r2SCAN+rVV10 gives W-site Ag in free-standing 2H-WSe₂ single layer (remark: a lower bound, as the guest's own compounds aren't counted; not checked against measurements) an E_f (q = 0, W-rich, μ_Ag = μ(fcc Ag)) of 5.36 eV and an E_f (q = 0, Se-rich, μ_Ag = μ(fcc Ag)) of 3.74 eV.